lanthanum iridium silicide (LaIr$_{2}$Si$_{2}$) [I4/mmm], (100) face, film thickness 8.3 Å; PBEsol; D(E) averaged from about 0.2 eV below to about 0.2 eV above E$_{F}$ 0.438 states/eV per atom
C3 Ge1 Si3 Sn1 [P3m1]; r2SCAN; D(E) averaged from about 0.2 eV below to about 0.2 eV above E$_{F}$ 0.136 states/eV per atom
YGa$_{3}$ intermetallic [P6$_{3}$/mmc], (0001) face, film thickness 4.5 Å; PBEsol (remark: doubtful); D(E) averaged from about 0.2 eV below to about 0.2 eV above E$_{F}$ 0.367 states/eV per atom
TaW intermetallic [Cmmm], (100) face, film thickness 8.0 Å; PW91; D(E) averaged from about 0.2 eV below to about 0.2 eV above E$_{F}$ 1.043 states/eV per atom
delta-HfN, (001) face, film thickness 4.5 Å; PBEsol; D(E) averaged from about 0.2 eV below to about 0.2 eV above E$_{F}$ 0.485 states/eV per atom
layered LiMoO$_{2}$ [R$\bar{3}$m]; PBEsol; D(E) averaged from about 0.2 eV below to about 0.2 eV above E$_{F}$ 0.248 states/eV per atom; mean magnitude of the group velocity on the Fermi surface 6.763 10⁵ m/s
titanium tantalum carbide (TiTaC) [R3m], (11$\bar{2}$0) face, film thickness 7.7 Å; PBE; D(E) averaged from about 0.2 eV below to about 0.2 eV above E$_{F}$ 0.881 states/eV per atom
RuFe$_{2}$Ni intermetallic [P4/mmm], (110) face, film thickness 4.2 Å; PBE; D(E) averaged from about 0.2 eV below to about 0.2 eV above E$_{F}$ 1.435 states/eV per atom; spin polarization near E$_{F}$ 5.62 %; max. atomic spin moment m$_{s}$ 2.971 Bohr magnetons
ordered Ta$_{0.5}$Nb$_{0.5}$N [Pmm2], (010) face, film thickness 13.2 Å; BLYP; D(E) averaged from about 0.2 eV below to about 0.2 eV above E$_{F}$ 0.358 states/eV per atom
Zr$_{2}$GaBi intermetallic [Amm2], (010) face, film thickness 7.8 Å; PBE; D(E) averaged from about 0.2 eV below to about 0.2 eV above E$_{F}$ 1.043 states/eV per atom
GeP3 [R-3m], (10-11) surface, 5.1 Å film; PBE; D(E) averaged from about 0.2 eV below to about 0.2 eV above E$_{F}$ 0.217 states/eV per atom
1T-TiSe$_{2}$ [P$\bar{3}$m1], 2D form, layer count 4; PBE; D(E) averaged from about 0.2 eV below to about 0.2 eV above E$_{F}$ 0.299 states/eV per atom
TaGe2 [P6222]; PBEsol; D(E) averaged from about 0.2 eV below to about 0.2 eV above E$_{F}$ 0.384 states/eV per atom
BaAl$_{4}$ intermetallic [I4/mmm]; WC; D(E) averaged from about 0.2 eV below to about 0.2 eV above E$_{F}$ 0.275 states/eV per atom
YGa2 [P6/mmm], (11-20) surface, 4.2 Å film; PBE (remark: doubtful); D(E) averaged from about 0.2 eV below to about 0.2 eV above E$_{F}$ 0.929 states/eV per atom
Au, (111)-cut slab, ~12 Å thick; PBEsol; D(E) averaged from about 0.2 eV below to about 0.2 eV above E$_{F}$ 0.310 states/eV per atom